Ba3Sc2Cu2O5Te2 (I4/mmm); BEEF-vdW; harmonic average of the effective mass of holes over crystal directions: 0.650 m₀
Na2HgSiS2Se2 (Fmm2); r2SCAN+SOC (remark: doubtful); harmonic average of the effective mass of holes over crystal directions: 1.028 m₀
BiAuTe2 (R-3m); PBEsol (remark: doubtful); harmonic average of the effective mass of holes over crystal directions: 0.545 m₀
CsRbNa2Zr2O6 (Amm2); PBEsol (remark: doubtful); harmonic average of the effective mass of holes over crystal directions: 1.734 m₀
GaAl2B2As5 (Imm2); BEEF-vdW; harmonic average of the effective mass of holes over crystal directions: 0.239 m₀
Fr2NaH3 (I4/mmm); LDA+SOC (remark: doubtful); harmonic average of the effective mass of holes over crystal directions: 1.948 m₀
Pb5SSe2Te2 (R3m); TASK; harmonic average of the effective mass of holes over crystal directions: 0.153 m₀
AgCd2GaSe4 (I-42m); r²SCAN; harmonic average of the effective mass of holes over crystal directions: 0.276 m₀